At the LDA level, Nb₂AsP [Imm2] (remark: doubtful) shows a density of states within about 0.2 eV of the Fermi level of 0.186 states/eV per atom and a mean Fermi velocity of 3.063 10⁵ m/s.
At the r²SCAN level, the (100) GaMnGe surface [P4/nmm] (3.9 Å thick film) shows a density of states within about 0.2 eV of the Fermi level of 0.481 states/eV per atom, a spin polarisation near the Fermi level of -2.40 % and a largest spin moment on one atom of 3.848 μB.